First-principles data

## PdNiGe (space group P4/nmm), (001) surface, 6.2 Å film
GGA-PBEsol results
remark: doubtful
electronic density of states near the Fermi level (within about 0.2 eV): 0.115 states/eV per atom

## CuAlH4 (space group Cmmm)
GGA-PBE results
electronic density of states near the Fermi level (within about 0.2 eV): 0.019 states/eV per atom

## LuNi₂B₂C(100) surface (space group I4/mmm), 6.9 Å film
GGA-PBEsol results
electronic density of states near the Fermi level (within about 0.2 eV): 0.506 states/eV per atom

## In2SbBi (space group P21/m), (010) surface, 7.2 Å film
GGA-PBEsol results
remark: doubtful: the cells may differ in a second way, such as a distortion that only some of them made, so their differences needn't come from the stated change
electronic density of states near the Fermi level (within about 0.2 eV): 0.512 states/eV per atom